Computed values

monoclinic HfO2 (space group P21/c), La on Hf's site next to Si on Hf's site, charge 0, spin 1/2, about C1 symmetry, nucleus: Hf with 7 O at 2.01 to 2.27 Å, 2.14 Å from the atom with the most spin / DD-PBE0 on HSE06 geometries (remark: a lower, rearranged state exists; the isotropic part lacks core polarization) / isotropic ¹⁷⁷Hf hyperfine coupling a -19.8 MHz / axial ¹⁷⁷Hf hyperfine coupling b (A∥ = a + 2b) 0.77 MHz